the product complex of the gas-phase ligand exchange Al(C2H5)2Cl + Zn(C2H5)2 → Al(C2H5)3 + Zn(C2H5)Cl, singlet; ωB97X-D3(BJ); zinc–chlorine distance for the bond that the reaction forms 2.47 Å; Mayer bond order of the Zn–Cl bond formed in the reaction 0.43